Simulation summary

compound, space group, theory, formation energy [eV atom⁻¹]
ScYAlN3, P3m1, r²SCAN, -1.5